Simulation summary

Q: What does DFT-HSE06 give for a neutral Si-on-V antisite (site 1 of 5) in V12NiSi3 (Pmmm) (32-atom cell, from the pure elements) (remark: doubtful: it includes the strain energy of another functional's geometry)?
A: The defect formation energy is -0.91 eV.

Task: estimate the DFT-HSE06 result for a neutral Se vacancy in Rb2Mn3Se4 (Ibam) (36-atom cell, from the pure elements) (remark: not the ground state; doubtful: it includes the strain energy of another functional's geometry).
Answer: defect formation energy 3.66 eV